Simulation summary

According to RPBE on rescaled r2SCAN geometries, Cl bound to the N vacancy in WN (tungsten mononitride) (space group No. 221) (Cl next to 4 W and 8 N, including the vacancy's formation, Cl taken from Cl2 gas, removed N referred to the pure element) (remark: not checked against measurements) has an E_sol (no ZPE) of 2.89 eV and a ZPE-corrected solution energy (ZPE from r2SCAN) of 2.93 eV.
At the r2SCAN meta-GGA level, the H_i–H_i pair in alpha-calcium difluoride (charge 0, D3d symmetry, local vibrational mode: the highest of 3, mainly a stretch of H-H) shows a fraction of the mode's kinetic energy on one of the two H atoms of the defect of 0.50, an E_kin(atom)/E_kin(mode) for the other of the two H atoms in the defect of 0.50 and an angle of the mode eigenvector to a ⟨111⟩ axis at the second of the defect's two hydrogen atoms of 2 degrees.
At the HSE06 hybrid DFT level, the Y_Hf–Y_Zr pair in HfZrO4 (hafnium zirconate) (space group No. 7) (an ordered alloy, in its lowest form at each charge) (remark: the pair may not be bound; its two charges lie on unlike sites or axes; not checked against measurements) shows a (0/-2) charge transition level above the VBM at -1.5% hydrostatic volume change of 0.895 eV, a (0/-2) charge transition level above the VBM at +1.5% hydrostatic volume change of 0.956 eV, a defect level E(0/-2) − Ev, (001) biaxial strain of -2% of 0.904 eV, a defect level E(0/-2) − Ev, (001) biaxial strain of +2% of 0.949 eV, a thermodynamic transition level ε(0/-2) relative to the valence band maximum, uniaxial stress along [100] giving -1% strain of 0.926 eV and a thermodynamic transition level ε(0/-2) relative to the valence band maximum, uniaxial stress along [100] giving +1% strain of 0.922 eV.
According to HSE06-D3(BJ)//r2SCAN+rVV10, the ligand transfer F* + SiCl4 → Cl* + SiFCl3, which hands Cl to a top Ga atom (originally bonded to 5 F; already with 1 Cl in place of as many F) on GaF3(01-12), fivefold site (2.01 nm² cell) (remark: not checked against measurements; other bonds change too) has a reaction energy with products still adsorbed, relative to the separated reactants of -1.10 eV.